Calculated properties

With DFT (r2SCAN), we obtain for tetragonal IrRh₂Co₅ (I4/mmm) a mass density of 11.56 g/cm³, a mean nearest-neighbour distance of 2.584 angstrom, a unit-cell edge length a of 5.274 angstrom, a unit-cell parameter c of 7.155 angstrom and an average distance between Co and its 12 nearest neighbours of 2.602 angstrom.

With r2SCAN+rVV10, we obtain for monoclinic AgBO₂ (C2/c) a calculated Eg of 2.0 eV.

Calculations on the (001) surface of orthorhombic KCuS (Pnma) (12.4 Å film) with DFT (r2SCAN) yield an electron affinity of 2.4 eV.

Calculations on the (110) surface of Ca2PtAu (P21/m) (10.2 Å film) with hybrid DFT (HSE06) (remark: doubtful: it includes the strain energy of another functional's geometry) yield a surface energy σ of 1.0 J m-2.

Calculations on the (110) surface of Co2Ni (I4/mmm) (3.4 Å film) with DFT (r2SCAN) yield a density of states within about 0.2 eV of the Fermi energy of 0.799 states/eV per atom, a DOS spin polarization near EF of -61.63 % and a largest on-site spin moment of 1.976 Bohr magnetons.

With DFT-PBEsol, we obtain for rhombohedral Ba₂SrNb₂O₈ (R3̄m) an enthalpy of formation of -3.0 eV/atom.

Calculations on cubic TaTi₃Ru₄ (Im3̄m) with RPA@r2SCAN yield an enthalpy of formation of -0.7 eV/atom.

Calculations on the (110) surface of ScPt2In (Fm-3m) (9.2 Å film) with DFT (r2SCAN) (remark: doubtful) yield a work function φ of 4.1 eV.

Calculations on Cd incorporated on the Ir sublattice in cubic NaBaIrH₆ (F4̄3m) (1 in 4) with hybrid DFT (HSE06) yield a calculated largest spacing between adjacent energy levels near the Fermi level of 2.396 eV, a calculated ε(lowest unoccupied) − ε(highest occupied) of 0.000 eV, a total spin moment ms of the cell of 1 Bohr magnetons and a largest on-site spin moment of 0.106 Bohr magnetons.

Calculations on a two-dimensional structure of orthorhombic ScTe₃ (Cmcm) (2 layers) with DFT (LDA) yield a work function φ of 4.8 eV.

Calculations on Pb substituting for In in InGa5S6 (P3m1) (1 in 4) with r2SCAN+D3(BJ) yield a ΔE_sub of 2.0 eV.

With DFT-PBEsol, we obtain for Co3Ni (I4/mmm) a longitudinal wave speed cL in a polycrystal of 6.534 km s⁻¹, a transverse sound velocity vt of the polycrystalline aggregate of 3.590 km s⁻¹ and a θD from the mean sound velocity of 545.8 K.

Calculations on the (100) surface of monoclinic Fe₂Pt₂Pd₅ (C2/m) (8.2 Å film) with hybrid DFT (HSE06) yield a work function φ of 4.4 eV.

With HSEsol, we obtain for VZnCd2Ga3 (C2/m) a θD from the mean sound velocity of 338.6 K.

With DFT (r2SCAN), we obtain for Bi substituting for Sn in La4Ag3Sn (I4/mmm) (1 in 4) a unit-cell edge length a of 5.445 angstrom, a unit-cell parameter c of 15.56 angstrom, a mean dopant-site bond length (CN = 8) of 3.409 angstrom and a volumetric strain based on volume per atom of 0.299 %.

Calculations on a two-dimensional structure of tetragonal MnRuSe₂ (P4̄m2) (3 layers) with PBEsol+DMFT yield a largest local d moment surviving at long times in the paramagnet of 2.852 Bohr magnetons and a max. d-shell μ_inst of 3.250 Bohr magnetons.

Calculations on Zr incorporated on the Mg sublattice in AlB2-type MgB₂ (1 in 24) with DFT (r2SCAN) yield a ΔE_sub of -2.3 eV.

With DFT (r2SCAN), we obtain for the (100) surface of tetragonal YScSb (P4/nmm) (10.7 Å film) a surface energy σ of 1.2 J m-2.

With SevenNet-l3i5 (machine-learned potential), we obtain for the (100) surface of monoclinic Ag₂SbF₈ (C2/m) (10.0 Å film) a surface energy σ of 0.1 J m-2.

With r2SCAN+D3(BJ)-ATM+SOC, we obtain for the (001) surface of orthorhombic Ir₅Rh₄ (Immm) (11.4 Å film) a work function φ of 5.5 eV.

Calculations on the (101) surface of tetragonal Hf₃Ru₂Ir (P4/mmm) (9.2 Å film) with PET-OMat-S (machine-learned potential) yield a surface energy σ of 2.2 J m-2.

With PET-OMat-S (machine-learned potential), we obtain for monoclinic ordered Zr₂GaSe₁.₅S₂.₅ (Cm) an enthalpy of formation of -1.2 eV/atom.

With hybrid DFT (HSE06), we obtain for the (110) surface of tetragonal La₄CuZn (P4/mmm) (5.2 Å film) (remark: doubtful: it includes the strain energy of another functional's geometry) a surface energy σ of 0.8 J m-2.

Calculations on the neutral Te vacancy (next to 3 Cu and 1 V) in tetragonal Cu₆TaVTe₈ (P4̄m2) (32-atom cell) with DFT-PBEsol yield an average outward relaxation of the first-neighbor shell around the defect of -0.442 angstrom and a maximum host-atom displacement of 0.729 angstrom.

Calculations on the neutral S vacancy (site 6 of 8) in monoclinic ordered Mg₀.₂₅Cd₀.₆₂₅Zn₀.₁₂₅S (Cm) (32-atom cell, from the pure elements) with PET-OMat-S (machine-learned potential) yield a formation energy E_f of 3.1 eV.

With DFT (r2SCAN), we obtain for Cs2LiAgBr4 (P4mm) an electron effective mass of 0.35 mₑ.

Calculations on tetragonal CaRuB (P4/nmm) with PET-OMat-S (machine-learned potential) (remark: without LO-TO splitting) yield a maximum zone-center phonon frequency (no LO-TO splitting) of 559 cm⁻¹.

With DFT-PBEsol, we obtain for the (001) surface of orthorhombic Fe₂Ir (Cmcm) (10.1 Å film) (remark: not the ground state; doubtful) a surface energy σ of 2.7 J m-2.

With SevenNet-0 (machine-learned potential), we obtain for monoclinic ordered Mo₀.₂₅W₀.₇₅Rh₂ (Cm) an enthalpy of formation of -0.3 eV/atom.

With PET-OMat-S+D3(BJ) (machine-learned potential), we obtain for orthorhombic Li₂SiSe₂S (Cmc2₁) an isotropic shear modulus μ (Hill approximation) of 13.68 GPa, a Young's modulus (Voigt–Reuss–Hill average) of 36.67 GPa, a νH of 0.340, a longitudinal wave speed cL in a polycrystal of 4.278 km s⁻¹, a transverse sound velocity vt of the polycrystalline aggregate of 2.107 km s⁻¹ and a θD from the mean sound velocity of 256.0 K.

With vdW-DF-C09, we obtain for the (101̄1) surface of rhombohedral Rh₄NiSi₂ (R3̄m) (10.3 Å film) (remark: doubtful: it includes the strain energy of another functional's geometry) a surface energy σ of 2.7 J m-2.

With DFT-PBEsol, we obtain for orthorhombic ordered Cd₀.₂₅Zn₀.₅Hg₀.₂₅S₀.₂₅Te₀.₇₅ (Amm2) a mean atomic volume of 29 Å³/atom.